Calculated properties

GGA-PBE run on WAs (space group P63mc) finished: volume = 17.5 Å³ per atom
GGA-PBEsol run on triclinic ordered AlP0.2As0.6Sb0.2 (space group P1, triclinic) finished: computed widest gap near the Fermi level = 0.735 eV, computed gap between filled and empty levels = 0.735 eV
GGA-PBE run on monoclinic Pb2Be2MgS5 (space group C2/m, monoclinic), (100) surface, 19.3 Å film finished: computed band gap = 0.51 eV
HSE06@PBE run on trigonal magnesium silicon nitride (space group P3m1, trigonal), (11-20) surface, 7.7 Å film finished: ionization potential = 5.68 eV
RPBE run on CsKH2F4 (space group I422) finished: mean electron mass = 0.56 electron masses
r²SCAN run on InN (space group F-43m), C substituting for N, 1 in 16 finished: substitution energy = 3.16 eV
PBE+D3(BJ) run on monoclinic TaWS2Se2 (space group Cm, monoclinic) finished: mean spacing of the layers = 6.157 Å
PBE+D3(BJ) run on rhombohedral bismuth telluride (space group R-3m, rhombohedral), freestanding sheet, 2 layers finished: electron affinity = 4.42 eV [lab value: Bi2Te3 (R-3m): electron affinity 5.2 eV]
GGA-PBEsol run on monoclinic CoNi2Al3 (space group P2_1/m, monoclinic), (010) surface, 6.0 Å film finished: surface energy = 1.95 J/m²
LDA run on trigonal CoFe (space group P-3m1, trigonal), Ni replacing Co (Ni_Co), under +1.5% of biaxial strain in the (0001) plane, 25% Ni (remark: not the ground state; doubtful) finished: density of states within about 0.4 eV of the Fermi level = 1.558 states/eV per atom, spin polarisation near the Fermi level = -3.33 %, net spin moment of the cell = 1.448 μB, largest spin moment on one atom = 1.378 μB
optB88-vdW run on tetragonal Mg6AgIn (space group P4/mmm, tetragonal), Au replacing Mg (Au_Mg) (next to 4 In and 8 Mg), 1 in 24 finished: density of states within about 0.4 eV of the Fermi level = 0.393 states/eV per atom
LDA run on rhombohedral ScGeSbTe4 (space group R3m, rhombohedral), freestanding sheet, 1 layer finished: energy of formation = -0.29 eV per atom